We ran DFT (PBEsol) on Nb substituting for Ta (site 1 of 3) in Ta5Al3 (Cmmm) (1 in 20) and found that its near-Fermi-level density of states (DOS, window half-width ≈ 0.4 eV) is 0.610 states/eV per atom.

We ran DFT (PBEsol) on a neutral K vacancy (site 1 of 2) in K2CdPbO4 (P2/m) (32-atom cell) and found that its total spin moment ms of the cell is 1 Bohr magnetons and its highest spin moment of any atom is 0.138 Bohr magnetons.

We ran optPBE-vdW on GaPbIO6(11-20) (No. 149) (7.8 Å thick film) (remark: doubtful: it includes the strain energy of another functional's geometry) and found that its E_surf is 1.1 J m-2.

We ran DFT (PBEsol) on MgSc2VO6 (No. 1) and found that its calculated energy gap between occupied and unoccupied states is 0.045 eV.

We ran r²SCAN+rVV10 on Ir2Pd2Co3NiSi4 (No. 42) and found that its near-Fermi-level density of states (DOS, window half-width ≈ 0.4 eV) is 0.825 states/eV per atom and its E_mix (ref. IrPdNi2Si2 and IrPdCo2Si2, both P4mm) is 17.04 meV per atom.

When a neutral Si vacancy (site 3 of 5) in MoSi5C6 (P3m1) (48-atom cell, from the pure elements) is calculated with DFT (PBEsol), the defect formation energy is 7.1 eV.

We ran DFT (PBEsol) on In3PSb2(010) (No. 8) (20.1 Å thick film) and found that its ionization potential (IP) is 4.5 eV.

We ran HSE06 hybrid DFT on the point defect Ta_Zr in Zr2Co3Si4 (No. 14) (site fraction 1/8) and found that its near-Fermi-level density of states (DOS, window half-width ≈ 0.4 eV) is 0.333 states/eV per atom.

When AlB2PAs2 (No. 44) is calculated with HLE17, the calculated smallest direct gap is 2.257 eV.

We ran DFT (PBEsol) on AuCoS2(11-20) (No. 194) (6.6 Å thick film) and found that its E_surf is 0.9 J m-2.

We ran r2SCAN meta-GGA on the (100) surface of Zr2TiSi2 (P4/mbm) (10.2 Å film) and found that its E_surf is 2.4 J m-2.

When the (100) surface of TaNbSn (I4mm) (7.0 Å film) is calculated with HSE06 hybrid DFT, the calculated energy band gap is 0.0 eV.

We ran vdW-DF3-opt2 on Ba2Pd6GaAs (No. 166) (remark: doubtful: it includes the strain energy of another functional's geometry) and found that its formation energy per atom is -0.6 eV/atom.

We ran DFT-LDA on MgPdF6(10-10) (No. 148) (7.2 Å thick film) and found that its work function φ is 8.7 eV.

We ran HSE12s on CrNbCN(11-20) (No. 160) (9.2 Å thick film) and found that its calculated energy band gap is 0.0 eV.

We ran DFT (PBEsol) on MnSi2(001) (No. 139) (7.3 Å thick film) and found that its mean NN distance is 2.426 Å, its vertical distance between the film's topmost and bottommost nuclei is 6.249 Å and its smallest interatomic separation is 2.402 Å.